BaRuAs2 in R-3m, no. 166
functional: optB88-vdW
E_form: -0.57 eV atom⁻¹